Calculated properties

| Crystal | Symmetry | Case | Functional | Remark | Result | lab value |
|---|---|---|---|---|---|---|
| BaRh2B2(001) surface | #139 | same facet, different termination | r²SCAN+rVV10 | - | specific surface energy 1.35 J m-2 | - |
| BeZnPoTe | #31 | - | r²SCAN+rVV10 | - | density ρ 6.45 g/cm^3; energy above the lowest-energy combination of other phases 37 meV per atom; crystal binding energy relative to isolated atoms 2.96 eV per atom | - |
| elpasolite Cs2NaHoCl6 | - | - | r²SCAN+rVV10 | - | density ρ 3.71 g/cm^3; energy above the lowest-energy combination of other phases -31 meV per atom | - |
| Ho2LuNi2 | #12 | H interstitial | r²SCAN | 4f moments left out | binding energy of a single interstitial H atom 0.96 eV; effective volume of one added hydrogen atom 1.3 Å³; total magnetic moment of the cell with one extra H atom relative to the pristine cell -1.16 Bohr magnetons | - |
| CrB-type YSi | Cmcm | interstitial He | r²SCAN | - | binding energy of a single interstitial He atom -1.78 eV; effective volume of one added helium atom 4.2 Å³; total magnetic moment of the cell with one extra He atom relative to the pristine cell 0.00 Bohr magnetons | - |
| VCoSb | #216 | - | r²SCAN | - | volume per atom 16.4 Å3/atom | - |
| RaPdP | P213 | - | GGA-PBEsol | - | net magnetic moment μ 0.00 Bohr magnetons per atom | - |
| GaAs containing 10^19.5 Be atoms/cm³, grown at 480 °C and anion richness 0.5 (0 = anion-poor, 1 = anion-rich) | - | - | VASP (PBEsol) | - | log₁₀ of the free-hole density nh in cm⁻³ 19.50; log10 dopant solubility [cm^-3] 20.33; μ − μ_sat -0.313 eV | - |
| WSeBr | #2 | - | r²SCAN+rVV10 | - | volume per atom 22.6 Å3/atom | - |
| Gd2RuPd | #38 | - | r²SCAN | - | highest magnetic moment on any atom 7.10 Bohr magnetons; magnetization 0.00 T; abs(P(EF)) 0.0 %; magnetic energy difference ΔE = E_other − EFM (lowest-energy other order) -5 meV per magnetic atom | - |
| Fe5AlSi4 | Immm | - | r²SCAN | - | density ρ 6.74 g/cm^3; energy above the lowest-energy combination of other phases 0 meV per atom; crystal binding energy relative to isolated atoms 4.86 eV per atom; DOS at the Fermi level 0.18 per eV per atom | - |
| Gd2Ni2Al(100) surface | #71 | - | PET-MAD | - | N2 dissociation TS energy from a machine-learning potential on structures it optimized 0.46 eV; MLIP molecular adsorption energy of N2 (MLIP-relaxed structures) -0.82 eV; machine-learned force field (MLFF) energy of side-by-side N2 dissociation products at MLFF-optimized geometries -1.82 eV | - |
| aluminum-doped 4H-SiC with a doping concentration of 10^19 cm⁻³, annealed at 1250 °C after growth at 1600 °C, an anion share of 1 and a hydrogen pressure of 10^−4 bar | - | - | VASP (PBEsol) | hydrogen from H2 or its compound with the anion, whichever gives it the lower chemical potential | log₁₀ of the free-hole density nh in cm⁻³ 18.25; base-10 logarithm of the compensating charge per cubic centimeter 12.99; log10 dopant solubility [cm^-3] 20.13; μ − μ_sat -0.770 eV | - |
| Mg2CdF6 | #162 | - | r²SCAN | - | E_f -3.36 eV per atom | - |
| alpha-LaS2 | P21/c | - | r²SCAN | - | density ρ 4.81 g/cm^3; energy above the lowest-energy combination of other phases -8 meV per atom; crystal binding energy relative to isolated atoms 5.43 eV per atom | LaS2 (cubic): density = 4.9 g/cm³ (theoretical density); LaS2 (phase not stated): cohesive energy = 377.81 kcal/mol |
| NbIO6 | R-3 | (11-20) surface | r²SCAN+rVV10 | - | ionisation potential from a semi-local functional 8.47 eV; semilocal EA 6.23 eV | - |
| MoSe2: monolayer MoSe2 with 1 F, 2 Mo, 1 O and 2 H added, structure 4ea026 | - | - | Our DFT code (PBEsol) | - | net change in energy since the start -0.92 eV | - |
| CsAu3Sn4 | #164 | - | GGA-PBE | - | E_f -0.20 eV per atom | - |
| Ir2ZnAl | #225 | - | r²SCAN | - | density ρ 14.73 g/cm^3; energy above the lowest-energy combination of other phases 7 meV per atom; crystal binding energy relative to isolated atoms 5.50 eV per atom; DOS at the Fermi level 0.22 per eV per atom | - |
| otavite (CdCO3) | - | - | HSE06 | - | calculated VBM–CBM gap 4.75 eV | - |
| solid solution of 10 mol% CdTe in ZnTe, As-doped at a level of 10^19.29 cm⁻³, after growth at 1000 °C with anion share 0.5 | - | - | HSE (33% exchange) defect energies with mass action | - | log₁₀ of the free-hole density nh in cm⁻³ 19.29; base-10 logarithm of the compensating charge per cubic centimeter 16.2; μ − μ_sat -0.0298 eV | - |
| SrNi12B6(13-41) surface | #166 | spin-restricted | r²SCAN | - | specific surface energy 2.18 J m-2 | - |
| ordered Ga1.125Al0.875O3 | #146 | - | r²SCAN | - | E_f -2.60 eV per atom | - |
| CdI2-type GeTe2 | - | - | r²SCAN+rVV10 | - | volume per atom 28.4 Å3/atom | - |
| ThHfSb(001) surface | #139 | - | r²SCAN | - | specific surface energy 1.02 J m-2 | - |
| GaN: GaN with 3 F added and 1 Ga removed, in charge state +1, structure ad4c2d | - | - | Our DFT code (PBEsol) | - | net change in energy since the start 0.37 eV | - |
| CsRbPb2F6 | #26 | - | r²SCAN | - | density ρ 5.81 g/cm^3; energy above the lowest-energy combination of other phases 13 meV per atom; crystal binding energy relative to isolated atoms 3.93 eV per atom | - |
| Ag3RhCl6 | #163 | - | r²SCAN | - | volume per atom 22.4 Å3/atom | - |
| Si: silicon with 1 P and 2 Sb added, and 4 Si removed, in charge state +2, structure cde054 | - | - | Our DFT code (PBEsol) | - | net change in energy since the start -0.33 eV | - |
| TaWSi4 | Cmmm | - | r²SCAN | - | calculated VBM–CBM gap 0.00 eV | - |
| equimolar monolayer of CF3, hydrogen and phosphorus on the silicon (111) surface under a strain of +0.5% | - | - | GGA-PBEsol | - | surface grafting energy 0.194 eV per site | - |
| Cs2RbYF6 | #225 | - | HSE06 | - | calculated smallest valence-to-conduction band separation at the same k-point 8.44 eV | - |